DFT results

r²SCAN+SOC predicts that trigonal TiV3Al2C2 in P3m1 has a mean density of states in a window of roughly ±0.4 eV centred on EF of 0.487 states/eV per atom.
LDA predicts that a neutral Ni-site vacancy (V_Ni) in tetragonal PtNiSi2 in P4mm (32 atoms per supercell) has a mean density of states in a window of roughly ±0.4 eV centred on EF of 0.282 states/eV per atom.
PBEsol gives neutral antisite vanadium on the Ta sublattice in trigonal TaVC in P3m1 (27 atoms per supercell) a mean density of states in a window of roughly ±0.4 eV centred on EF of 0.539 states/eV per atom.
PBE gives tetragonal W2CuAl5 in P4/mmm a mean density of states in a window of roughly ±0.4 eV centred on EF of 0.153 states/eV per atom.
LAK gives a Zr-for-W substitution (Zr_W) (site 2 of 3) in tetragonal ordered W0.875Mo0.125 in P-4m2 (x_Zr = 14.3%) a mean density of states in a window of roughly ±0.4 eV centred on EF of 0.599 states/eV per atom.
PBEsol gives a neutral Hf-site vacancy (V_Hf) (site 4 of 5) in orthorhombic ordered Hf1.75Zr0.25CN in Fmm2 (32 atoms per supercell) a mean density of states in a window of roughly ±0.4 eV centred on EF of 0.163 states/eV per atom.
PBEsol gives trigonal TaNbN in P31m a mean density of states in a window of roughly ±0.4 eV centred on EF of 0.386 states/eV per atom.
r²SCAN+SOC predicts that V substituting for Mo in Ti2MoSi6 in C222 (1 in 4) has a mean density of states in a window of roughly ±0.4 eV centred on EF of 0.297 states/eV per atom.
r2SCAN gives neutral antisite Ni on the As sublattice (Ni_As) in cubic NiAsSe in P213 (24 atoms per supercell) a mean density of states in a window of roughly ±0.4 eV centred on EF of 0.510 states/eV per atom and a spin polarization near the Fermi level of -9.63 %.
PBE+D3(BJ) gives a neutral Se-site vacancy (V_Se) (site 1 of 4) in trigonal TaSSe in P3m1 (36 atoms per supercell) (remark: doubtful) a mean density of states in a window of roughly ±0.4 eV centred on EF of 0.612 states/eV per atom.
PBE+rVV10L gives neutral antisite Mo on the W sublattice (Mo_W) (site 1 of 2) in trigonal NbW2MoS8 in P3m1 (36 atoms per supercell) (remark: doubtful) a mean density of states in a window of roughly ±0.4 eV centred on EF of 0.187 states/eV per atom.
PBEsol gives a neutral B interstitial defect (B_i) in monoclinic ordered Hf0.5Ti0.5MoSi2 in C2/m (32 atoms per supercell) a mean density of states in a window of roughly ±0.4 eV centred on EF of 0.422 states/eV per atom.